First-principles data

r2SCAN+rVV10 predicts that rock salt-type Al0.75Sc0.25N:Mg,Si (2.08% Mg, 2.08% Si, relative to all cations) (σ = 0, single SQS configuration, Al34Sc12SiMgN48) has a mean Al charge state from Bader partitioning, positive for electron loss of 2.53 e, a mean Sc charge state from Bader partitioning, positive for electron loss of 1.89 e, a mean Mg charge state from Bader partitioning, positive for electron loss of 1.71 e, a mean Si charge state from Bader partitioning, positive for electron loss of 3.10 e and a mean N charge state from Bader partitioning, positive for electron loss of -2.36 e. PBEsol on HSE06 geometries predicts that Pt on Mg's site in MgO in Fm-3m (charge -1, spin 1/2, about D4h symmetry, nucleus: Pt with 6 O at 2.24 to 2.45 Å, part of the defect and with the most spin) (remark: transition-metal guests' couplings missed their lab check; the orbital term is left out, and may be large) has an anisotropic ¹⁹⁵Pt hyperfine coupling constant b (A∥ = a + 2b) of -295 MHz. r2SCAN+rVV10 predicts that the etch step (*O)2SiF2 + HF(g) + H2O(g) → (*O)SiF3 + *OH + H2O(g) (HF breaking the Si-O back bond, with H2O as the proton's relay; once the site has reacted with 1 HF) on low quartz SiO2(10-10) with 7.6 vicinal silanols per square nanometre (1.31 nm² slab model) has a vacuum-referenced highest occupied eigenvalue of the slab prior to the step of -8.29 eV, an E_LUMO (slab, before reaction, vs. vacuum) of -2.08 eV, a highest occupied orbital energy ε_HOMO of the slab relative to E_vac (post-step, any volatile product removed) of -8.42 eV and a lowest unoccupied energy level of the slab relative to vacuum after the reaction step and removal of any gaseous product of -2.40 eV. ωB97M-V/SMD//B3LYP-D4 gives the aqueous cleavage of the Si-C bond of Si(OH)3-CH2SiH3 (a cluster model of SiC or SiCO) by HF2⁻ (3 further explicit waters, etchant at 1 mol/L, associative path) (remark: this method missed its lab check) a relative Gibbs energy of the pre-reactive complex (25 °C, separated reactants as zero) of 10.4 kJ mol⁻¹. r2SCAN with HSE06 band edges gives Ba on Ta's site in Ta3N5 in Cmcm (on the 4c site with 6 N neighbours at a mean 2.08 Å, with chemical potentials relative to the elements of -1.68 eV for Ba and -1.68 eV for Ta) (remark: not converged with the cell's size; not checked against measurements) a formation energy in the +1 charge state with the Fermi level at the valence band maximum of 5.28 eV, a formation energy in the 0 charge state with the Fermi level at the valence band maximum of 7.39 eV, a formation energy in the -1 charge state with the Fermi level at the valence band maximum of 7.58 eV, a formation energy in the -3 charge state with the Fermi level at the valence band maximum of 9.92 eV and a defect formation enthalpy with the Fermi energy at midgap of 6.41 eV. harmonic transition-state theory on optB88-vdW//rev-vdW-DF2 predicts that the dissociation of adsorbed CH3OH into CH2OH* and H* on Ir(211) bearing 1.6 hexafluoroacetylacetonate per nm² (1.82 nm² cell, hfac: hexafluoroacetylacetonate) (remark: the same calculation in rev-vdW-DF2 missed its lab check on clean surfaces' barriers; any barrier to entering the layer is left out) has a log10(sr) at 300 °C, with sr the reactive sticking coefficient without blocking by the layer of 0.0. r2SCAN+rVV10 gives the etch step *Zr + *OH + HF(g) + H2O(g) → *Zr-F + H2O(g) + H2O(g) (HF turning OH into H2O, with H2O as the proton's relay) on ZrO2(001) (monoclinic phase), hydroxylated with 7.5 bridging OH/nm² (1.07 nm² slab model) a Zr-F distance at the transition state (a bond that the reaction forms) of 2.17 Å, an O···H distance in the TS, shorter of the two bonds that form of 1.07 Å, a transition-state O-H distance, longer of the two bonds made of 1.34 Å, a fluorine–hydrogen separation in the transition state for the bond that breaks of 1.34 Å, an oxygen–hydrogen separation in the transition state for the bond that breaks of 1.13 Å and an O-Zr bond length at the saddle point, shorter of two broken bonds of 2.27 Å. optB86b-vdW on r2SCAN geometries predicts that Bi on Si's site in Pd2Si in P-62m (the lowest of the inequivalent sites) (remark: not checked against measurements) has a dissolution energy of Bi with elemental bulk Bi and Si as reference states of 1.69 eV. LAK on r2SCAN geometries predicts that an O atom (bonded to 1 In and 3 Zn; 2.66 Å from the defect) at interstitial H (charge +1; as a hydroxyl; nearest metals Ga at 2.5 Å, In at 2.7 Å, Zn at 2.7 Å, Zn at 2.7 Å and Zn at 2.9 Å) in amorphous In-Ga-Zn oxide (In:Ga:Zn = 1:1:2) (remark: such values missed their lab check; a learned potential made the glass) has a ¹⁷O quadrupole coupling C_Q (eQV_zz/h) of -2.70 MHz. r2SCAN meta-GGA gives an O atom (bonded to 2 Ga and 1 Zn; 3.10 Å from the defect) at an O vacancy holding one H (charge +1; as H on metal; the missing O was bonded to 1 Ga and 2 Zn; nearest metals Zn at 1.6 Å, Zn at 1.9 Å, Ga at 2.8 Å, Ga at 3.2 Å and Ga at 3.4 Å) in amorphous Ga-Zn oxide (Ga:Zn = 1:1) (remark: such values missed their lab check; a learned potential made the glass; includes a lasting rearrangement of the glass; the sign means little, as η is near 1) a ¹⁷O quadrupole coupling C_Q (eQV_zz/h) of -3.97 MHz and an asymmetry ηQ of the quadrupole coupling tensor of 0.97. HISS + one-dimensional multiphonon theory with HSE06 coupling predicts that F_i–Zn_Si in diamond cubic Si in #227 (spin state with total moment 1 μB for defect charge 0 and 0 μB for defect charge -1) (remark: from an extrapolated curve; other routes probably dominate; such values missed their lab check badly, and real capture can be far faster) has a direct multiphonon electron capture cross-section at room temperature, charge state 0 of 6.4e-19 cm² and a direct multiphonon hole capture cross-section at room temperature, charge state -1 of 1.6e-16 cm². RPBE ΔSCF on r2SCAN+rVV10 geometries gives a surface Ta atom (bonded to 3 N, and to O of the adsorbate; level with the adsorbate-free surface's top heavy atom) beside reacted EtOH (split into C2H5O (on Ta) and H (on Ta)) on bare θ-TaN(0001), ending in Ta (areal coverage of 1.12 per square nanometer) (remark: its lab check passed, but had no case like this; the surface is metastable, as it has a lower form; other products may be lower) a Ta 4f7/2 relative binding energy (substrate line set to zero) of -0.51 eV.